First-principles data

Nb4W2SiGe3 (Amm2) was studied in DFT-r2SCAN, where its B_0 equals 210 GPa.

Ru3Pt2Ni (P3m1) was studied in DFT-r2SCAN, where its B_0 equals 290 GPa.

Within DFT-PBEsol, Ru6Pt (P-3m1) is found to have a B_0 of 336 GPa.

TaV2N (C2/m) was studied in PET-OMat-S (machine-learned potential), where its B_0 equals 227 GPa.

HfZrPd2Ge2 (Pmn21) was studied in DFT-r2SCAN, where its B_0 equals 164 GPa.

Within DFT-PBEsol, Cs2SrZn2S4 (C2/m) is found to have a B_0 of 28 GPa.

CdSnBi2 (I-42d) was studied in PET-MAD-S 1.6 (machine-learned potential), where its B_0 equals 38 GPa.

Within MACE-MPA-0 (machine-learned potential), Ti3Fe3AsP2 (P-62m) is found to have a B_0 of 191 GPa.

Within MACE-MPA-0 (machine-learned potential), Fe4CoNi3Pt4 (Imm2) is found to have a B_0 of 211 GPa.

Pb3STe2 (C2/m) was studied in DFT-r2SCAN, where its B_0 equals 47 GPa.

Within DFT (LDA), cubic antiperovskite Ca3GeO is found to have a B_0 of 71 GPa.

Within rVV10, ZrSnSe4 (Cmc21) is found to have a B_0 of 27 GPa.

BaPtGa2 (R-3m) was studied in SevenNet-l3i5 (machine-learned potential), where its B_0 equals 62 GPa.

Within DFT-PBEsol, CaY2GaO (P4/mmm) is found to have a B_0 of 81 GPa.

GaAlInN3 (Cc) was studied in MACE-MPA-0+D3(BJ) (machine-learned potential), where its B_0 equals 171 GPa.

Within PET-OMAD-S (machine-learned potential), TiPdZnAl (F-43m) is found to have a B_0 of 136 GPa.